PBEsol predicts that Mg2CdZnSe3S (Amm2) has a volume of 25 Å³/atom.
PBEsol gives Cd₅La (P6/mmm) a resistivity times mean free path, ρλ (in the basal plane) of 21.41 10⁻¹⁶ Ω m², a resistivity times mean free path, ρλ (along c) of 14.97 10⁻¹⁶ Ω m², a Poisson's ratio (Hill average) of 0.296, a longitudinal speed of sound in a polycrystal of 3.592 km/s, a transverse speed of sound in a polycrystal of 1.933 km/s and an elastic Debye temperature of 224.8 K.